Computed values

Crystal, Case, Functional, Remark, Calculated ΔEg from dopant-induced strain only [eV]
bismuth-doped GaSb (F-43m) with a dopant concentration of 5.5×10²⁰ atoms/cm³ (3.12% of the antimony replaced), "periodic dopants (q = 0), undoped r2SCAN+rVV10 cell", r2SCAN meta-GGA, not checked against measurements, -0.023